DFT results

Q: What does r2SCAN+D3(BJ) give for a neutral Pd-site vacancy (V_Pd) (site 6 of 7) in ZnPd14As (#38) (32 atoms/cell)?
A: The average DOS within approximately ±0.4 eV of the Fermi level is 1.035 states/eV per atom.

Task: estimate the PBEsol result for a neutral Ca-site vacancy (V_Ca) in Nb3TaCa3N8 (#166) (30 atoms/cell).
Answer: average DOS within approximately ±0.4 eV of the Fermi level 0.206 states/eV per atom

Task: estimate the PBEsol result for a (010)-oriented Ir2YB2 surface (#70) (thickness t = 9.2 Å).
Answer: surface energy γ 2.13 J/m^2

Q: What does HSE06 give for the (100) surface of CsHg2InSe4 (I222) (13.7 Å film)?
A: The CBM depth below vacuum is 3.32 eV.

Task: estimate the PET-OMat-S (machine-learned potential) result for a (0001)-oriented Zr3Y surface (#194) (thickness t = 5.2 Å).
Answer: surface energy γ 1.11 J/m^2

Task: estimate the PBEsol result for Zn substituting for Ga in BaIrGa2 (P63/mmc) (1 in 16).
Answer: substitution energy 0.60 eV

Q: What does HSE06+BSE give for the (100) surface of La2GeS5 (Pbam) (3.9 Å film) (remark: doubtful)?
A: The binding energy of the lowest Q = 0 exciton is 1.057 eV and the lowest bright exciton energy is 0.752 eV.

Q: What does LDA give for Ti substituting for Hf in HfRuNiZn (Pmmm) (12.5% Ti)?
A: The average DOS within approximately ±0.4 eV of the Fermi level is 0.283 states/eV per atom.

Task: estimate the rev-vdW-DF2 result for a neutral Hf-site vacancy (V_Hf) in AlCrHfC (#187) (32 atoms/cell).
Answer: average DOS within approximately ±0.4 eV of the Fermi level 0.639 states/eV per atom, spin polarisation of the electronic states near the Fermi level 26.33 %, net magnetic moment of the simulation cell (spin only) 10.52 Bohr magnetons and largest single-site spin moment (m_max) 1.896 Bohr magnetons

Task: estimate the LDA result for a (110)-oriented Cu7Ag surface (#123) (thickness t = 5.5 Å).
Answer: work function Φ 4.75 eV

Q: What does PBEsol give for FeYSi (#129)?
A: The calculated bandgap energy is 0.00 eV.

Task: estimate the PET-OMat-S (machine-learned potential) result for Bi2MnMgS4Cl2 (#12) (remark: not the ground state; without LO-TO splitting).
Answer: highest Γ-point phonon frequency 310 cm-1

Task: estimate the HSE06 result for a Cl atom occupying an O lattice site (Cl_O) (site 4 of 4) in V5Cs2O13 (#107) (site fraction 1/26).
Answer: calculated widest DOS gap near the Fermi level EF 2.475 eV, calculated HOMO-LUMO gap 2.475 eV, net magnetic moment of the simulation cell (spin only) 3 Bohr magnetons and largest single-site spin moment (m_max) 0.760 Bohr magnetons

Q: What does r2SCAN give for WZr5 (#2)?
A: The unit-cell parameter a is 3.429 Å, the lattice constant b is 5.824 Å, the lattice parameter c is 7.333 Å, the density ρ is 8.097 g/cc, the mean nearest-neighbor separation is 2.891 Å and the mean nearest-neighbour (NN) distance of tungsten for a coordination number of 8 is 2.863 Å.

Task: estimate the PBEsol result for Si substituting for Ga (4-fold site) in Ga4AlN3P2 (C2) (1 in 12).
Answer: substitution energy 0.39 eV

Q: What does r2SCAN give for a film, in (100) orientation, of Ni3Ge (around 9 Å in thickness)?
A: The average DOS within approximately ±0.2 eV of the Fermi level is 0.893 states/eV per atom.

Q: What does PBEsol+DMFT give for the (100) surface of ZrPd2Au (I4/mmm) (6.0 Å film)?
A: The maximum PM-phase persistent d-shell moment is 0.012 Bohr magnetons, the maximum equal-time d-shell moment is 0.739 Bohr magnetons and the quasi-particle mass in units of the bare band mass is 1.009.

Q: What does HSE06 give for a Mo atom occupying a Ti lattice site (Mo_Ti) (13-fold site) in IrTi4Zr (#12) (site fraction 1/24)?
A: The substitution energy is 0.03 eV.

Q: What does HSE12 give for the (100) surface of Y2Au2Bi (P4/mbm) (7.9 Å film)?
A: The average DOS within approximately ±0.2 eV of the Fermi level is 0.587 states/eV per atom.

Task: estimate the r2SCAN+rVV10 result for a Co atom occupying a Rh lattice site (Co_Rh) in RhNbAs2 (#62) (site fraction 1/8).
Answer: substitution energy 0.84 eV

Task: estimate the r2SCAN result for a Ta atom occupying a vanadium lattice site (Ta_V) in Al4VO7 (#63) (site fraction 1/4).
Answer: unit-cell parameter a 12.70 Å, lattice constant b 7.223 Å, lattice parameter c 5.985 Å, doped-site bond distance d_avg, averaged over the 5 nearest neighbours 2.185 Å and volume change per atom 0.312 %

Q: What does MACE-MPA-0 (machine-learned potential) give for a neutral S-on-Te antisite (site 1 of 2) in Ag2Ga2STe3 (C2) (32-atom cell, from the pure elements)?
A: The ΔEf is -0.09 eV.

Task: estimate the r2SCAN result for the (110) surface of Co2Pd2Ni (I4mm) (5.5 Å film).
Answer: net spin moment 1.07 μB per atom

Task: estimate the LDA result for a Mg atom occupying a Sr lattice site (Mg_Sr) (4-fold site) in strontium hafnate (#63) (site fraction 1/8).
Answer: calculated widest DOS gap near the Fermi level EF 3.950 eV and calculated HOMO-LUMO gap 3.950 eV
When undoped SrHfO3 (cubic perovskite, Pm-3m) is measured, the band gap is 6.1 eV.

Task: estimate the MACE-MPA-0+D3(BJ) (machine-learned potential) result for the (11-20) surface of MgCd4Te5 (R3m) (4.6 Å film).
Answer: surface energy γ 0.33 J/m^2

Q: What does r2SCAN give for a (11-20) film of CaNiSi2 (about 8 Å thick (on the ordered crystal's own axes), with La for the outermost Ca)?
A: The average DOS within approximately ±0.2 eV of the Fermi level is 0.393 states/eV per atom.

Q: What does SevenNet-0 (machine-learned potential) give for Pt2ScSi (#63)?
A: The cell volume per atom is 16.2 Å³/atom.

Task: estimate the evGW0@r2SCAN result for neutral Si on the Zn site (Si_Zn) (4-fold site) in Zn3MgSi2O8 (#44) (28 atoms/cell) (remark: doubtful).
Answer: calculated widest DOS gap near the Fermi level EF 2.591 eV

Task: estimate the HSE06 result for a (10-10)-oriented strontium telluride surface (#194) (thickness t = 8.0 Å).
Answer: E_vac − E_VBM 5.66 eV

Task: estimate the PBEsol result for Ni4Nb3Ti (#107).
Answer: E_form -0.23 eV/atom

Q: What does PBEsol give for a (001)-oriented Al4CrHf surface (#51) (thickness t = 19.7 Å)?
A: The surface energy γ is 1.39 J/m^2.

Q: What does r2SCAN+D3(BJ) give for Bi substituting for Se (site 3 of 4) in Hf5S4Se4Te2 (Cm) (1 in 8)?
A: The substitution energy is 3.04 eV.